Compound, Symmetry, System, Theory, Density of states within about 0.4 eV of the Fermi level [states/eV per atom]
Ba8RhPt3, R-3m, "neutral Ba interstitial, 24-atom cell", r²SCAN, 0.724
Mg4Ga2N, I41/amd, -, rev-vdW-DF2, 0.162